Crystal & Case & Method & Remark & Quadrupolar coupling C_Q(²H) [MHz] & Electric field gradient asymmetry parameter \\
\hline
amorphous InGaZnO4 & H atom (neighbours In at 1.89 Å (which has 5 O), In at 1.90 Å (5 O); nearest O at 2.68 and 2.73 Å) at interstitial H (charge -1; as H on metal; nearest metals In at 1.9 Å, In at 1.9 Å, Ga at 2.8 Å, Ga at 2.8 Å and Zn at 3.2 Å) & DFT-r2SCAN & such values missed their lab check, which had only other elements; a learned potential made the glass; usually not the lowest form at this charge; includes a lasting rearrangement of the glass & 0.069 & 0.14 \\